| formula | case | functional | remark | shortest bond length Si-Ge [Å] | longest bond length Si-Ge [Å] | bond length Si-C (to the adsorbate) [Å] |
|---|---|---|---|---|---|---|
| uncovered (100) face of Si$_{0.5}$Ge$_{0.5}$, reconstructed into asymmetric dimers with primitive (2×2) periodicity | surface Si atom (bonded to 3 Ge, and to C of the adsorbate; 0.4 Å below the adsorbate-free surface's top heavy atom) beside reacted ZnEt2 (split into C2H5Zn (on Ge) and C2H5 (on Si)), surface coverage 0.82 nm⁻² | r²SCAN+rVV10 | one random arrangement of the alloy; other products may be lower | 2.41 | 2.45 | 1.89 |